DFT results

| Formula | Symmetry | Case | Method | Remark | Result |
|---|---|---|---|---|---|
| GaAl7N8 | Cm | interstitial Au, an ordered alloy | r2SCAN with HSE06 band edges | a lower state may be missing; not converged with the cell's size; spin-orbit coupling matters here, and is left out; less sure for a partly filled d or f shell; a charge may not be stable; the host's gap may be too narrow | (+/0) CTL above the VBM 4.34 eV; (+/0) CTL below the CBM 0.89 eV; (0/-) CTL above the VBM 4.34 eV; (0/-) CTL below the CBM 0.89 eV |
| Pca2₁ Hf0.5Zr0.5O2 with 12.5% Ce on the cation sites | - | lattice-matched to the polar phase's (001) plane under +2% biaxial strain, own minimum-energy orientation, cation disorder from a single Hf14Zr14Ce4O64 SQS | DFT-r2SCAN | not checked against measurements | shortest pseudocubic lattice parameter 5.049 Å; intermediate-length cell edge in the pseudocubic setting 5.207 Å; largest of the three pseudocubic cell lengths 5.411 Å |
| β-Si3N4(0001) (NH2: 6.0 nm⁻², NH: 6.0 nm⁻²) | - | band of the rock of NH2 bonded to Si (one mode per cell) at the reacting site after the step N-H* + SiMe3Cl → N-SiMe3* + HCl, 1.5 nm² per periodic cell | DFT-PBEsol | not checked against measurements; the product may have lower forms; rough, from few k-points | infrared intensity per cell, sum of the two in-plane polarizations 140 km/mol |
| (110) surface of tungsten, initially bare, with 7.1 fluorine atoms added per square nanometer | - | recoil ejection of WF2 from the surface, kick along the outward normal to the group WF2 as a whole with ligands that it shared with its neighbours, which has 10 W-W and 3 F-W bonds to the surface and whose W lies 1.55 Å below the highest atom, 0.85 nm² cell at 0 K | RPBE on r2SCAN geometries | the same calculation in r2SCAN missed its lab check on differences between elements' cohesive energies | unrelaxed removal energy of neutral WF2 (all atoms fixed) 10.75 eV |